Compound & Symmetry & Case & Method & Remark & Result \\
\hline
Ge3Si & R3m, No. 160 & -1.5% (0001) biaxial strain & PET-OMat-S (machine-learned potential) & - & strain energy 5.236 meV/atom; average in-plane stress (tensile positive) -2.525 GPa \\
Al3P2As & P3m1, No. 156 & uniaxial [0001] strain of +1.5% & SevenNet-0 (machine-learned potential) & - & strain energy 1.771 meV/atom; uniaxial stress (tension positive) 1.754 GPa \\
LiMg2 & P63/mmc, No. 194 & +2% axial strain along [0001] at fixed cross-section & DFT-PBEsol & - & strain energy 1.884 meV/atom; uniaxial stress (tension positive) 1.447 GPa \\
Al2PAs & R3m, No. 160 & +1% (0001) biaxial strain & DFT-PBEsol & - & strain energy 2.226 meV/atom; average in-plane stress (tensile positive) 1.672 GPa \\
GeSi5N8 & Pm & +2% biaxial strain in the (001) plane & DFT-PBEsol & - & strain energy 11.46 meV/atom; average in-plane stress (tensile positive) 8.395 GPa \\
Zn2SeTe & R3m & +1.2% biaxial strain in the (0001) plane & DFT-PBEsol & - & strain energy 1.815 meV/atom \\
zinc silicon nitride & P3m1, No. 156 & +1.5% (0001) biaxial strain & DFT-PBEsol & - & strain energy 5.660 meV/atom; average in-plane stress (tensile positive) 5.538 GPa \\
Fe2CoNiB4 & Pm, No. 6 & +3% (010) biaxial strain, out-of-plane dimension fixed & MACE-MPA-0 (machine-learned potential) & - & strain energy 21.38 meV/atom; average in-plane stress (tensile positive) 13.46 GPa \\
wurtzite CdTe & P63mc & -1.5% uniaxial strain along [0001] & MACE-MPA-0+D3(BJ) (machine-learned potential) & - & strain energy 1.221 meV/atom; uniaxial stress (tension positive) -0.732 GPa \\
WCrN & P4/nmm, No. 129 & +2% axial strain along [110] at fixed cross-section & PET-OMat-S (machine-learned potential) & - & strain energy 9.011 meV/atom; uniaxial stress (tension positive) 12.99 GPa \\
hexagonal lanthanum oxide & P-3m1, No. 164 & uniaxial [0001] strain of -1% & SevenNet-l3i5+D3(BJ) (machine-learned potential) & - & strain energy 0.444 meV/atom; uniaxial stress (tension positive) -0.873 GPa \\
silicon-XII & - & +2% (0001) biaxial strain & spline MEAM (force field) & doubtful: this method may have relaxed the cell to another structure than the given one & strain energy 12.36 meV/atom; average in-plane stress (tensile positive) 4.788 GPa \\
Co2GeSi & P21, No. 4 & applied [001]–[010] shear of +1.5% & DFT-PBEsol & - & strain energy 0.875 meV/atom; τ 1.668 GPa \\
Mg14AlGa & Amm2 & +4.5% shear strain between [100] and [001] & CHGNet 0.3.0 (machine-learned potential) & - & strain energy 1.214 meV/atom; τ 0.387 GPa \\
MgZnSe2 & P3m1, No. 156 & uniaxial [1-100] strain of +1% & DFT-r2SCAN & - & strain energy 0.467 meV/atom; uniaxial stress (tension positive) 0.614 GPa \\
nevskite (bismuth monoselenide) & P-3m1, No. 164 & +1.5% (0001) biaxial strain, out-of-plane dimension fixed & PET-OMAD-S+D3(BJ) (machine-learned potential) & - & strain energy 3.728 meV/atom; average in-plane stress (tensile positive) 1.393 GPa \\